Simulation summary

Q: What does DFT-r2SCAN give for a Zn atom (bonded to 4 O; 3.82 Å from the defect) at interstitial H (charge +1; as a hydroxyl; nearest metals Zn at 2.3 Å, Zn at 2.3 Å, Zn at 2.5 Å, Zn at 2.6 Å and Zn at 2.6 Å) in Ga-Zn-O in the amorphous phase (Ga:Zn at. ratio 1:5) (remark: such values missed their lab check; a learned potential made the glass)?
A: The ⁶⁷Zn C_Q is 20.2 MHz and the asymmetry parameter of the nuclear quadrupole interaction is 0.74.

Q: What does DFT-HSE06 give for N on O's site in MgO (Fm-3m) (net spin 2 μB at charge +1 and 1 μB at charge 0) (remark: the carrier changes its orbital on the way; such barriers missed their lab check, and real ones can be far lower)?
A: The classical hole capture barrier at charge 0 from the configuration coordinate diagram is 0.00 eV and the E$_{b}$ (Marcus), hole capture, q = 0 is 0.00 eV.

Q: What does DFT-r2SCAN give for a Zn atom (bonded to 4 O; 3.88 Å from the defect) at an O vacancy holding one H (charge +1; as H on metal; the missing O was bonded to 4 Zn; nearest metals Zn at 1.8 Å, Zn at 2.1 Å, Zn at 2.7 Å, Zn at 2.8 Å and Ga at 3.5 Å) in amorphous In-Ga-Zn oxide (In:Ga:Zn = 1:3:6) (remark: not checked against measurements; a learned potential made the glass; without the cell's charged background, about 0.2 eV higher per unit of positive charge; with the core hole its sign may differ)?
A: The Zn 1s binding energy shift in the initial-state approximation, relative to the Zn mean in the pristine film is -0.04 eV and the Zn 1s binding energy shift in the initial-state approximation, relative to the same atom without the defect is 0.01 eV.

Q: What does ωB97M-V/SMD//B3LYP-D4 give for the third transition structure of acid hydrolysis by H$_{3}$O⁺ of the Si-O bond of SiF$_{3}$-OSi(OH)$_{3}$ (SiO$_{2}$ cluster model) in water (4 further explicit waters, etchant at 1 mol/L, associative path; at this point: H transfer)?
A: The Si–O(leaving group) Wiberg bond index is 0.44, the intrinsic atomic orbital partial charge on the central silicon atom is 2.04 e and the net atomic charge of the leaving O from IAO population analysis is -0.91 e.